Q: What does a calculation of effective masses (r2SCAN on HSE06's structure, without spin-orbit coupling) give for Ge2ON2 [Cmc21]?
A: The distance from the electrons' edge to the other spin's is 0.00 eV, the electrons' distance to the next band at their edge is 2.13 eV, the holes' least distance to the next band, among the states near their edge is 0.00 eV, the hole mass in the lightest direction is 1.57 mₑ, the hole mass in the heaviest direction is 14.29 mₑ and the distance from the holes' edge to the other spin's is 0.00 eV.

Task: estimate the a calculation of effective masses (r2SCAN on HSE06's structure, without spin-orbit coupling) result for SiP2O7 [P63/m].
Answer: distance from the electrons' edge to the other spin's 0.00 eV, electrons' distance to the next band at their edge 1.33 eV, holes' least distance to the next band, among the states near their edge 0.00 eV, hole mass in the lightest direction 1.56 mₑ, hole mass in the heaviest direction 4.84 mₑ and distance from the holes' edge to the other spin's 0.00 eV

Task: estimate the a calculation of effective masses (r2SCAN on HSE06's structure, without spin-orbit coupling) result for Bi2(SeO3)2(SeO4) [C2/c].
Answer: distance from the electrons' edge to the other spin's 0.00 eV, electrons' distance to the next band at their edge 0.25 eV, holes' least distance to the next band, among the states near their edge 0.00 eV, hole mass in the lightest direction 4.85 mₑ, hole mass in the heaviest direction 14.83 mₑ and distance from the holes' edge to the other spin's 0.00 eV

Task: estimate the a calculation of effective masses (r2SCAN on HSE06's structure, without spin-orbit coupling) result for Sr2H2O [P-3m1].
Answer: distance from the electrons' edge to the other spin's 0.00 eV, electrons' distance to the next band at their edge 3.19 eV, holes' least distance to the next band, among the states near their edge 1.41 eV, hole mass in the lightest direction 0.68 mₑ, hole mass in the heaviest direction 0.80 mₑ and distance from the holes' edge to the other spin's 0.00 eV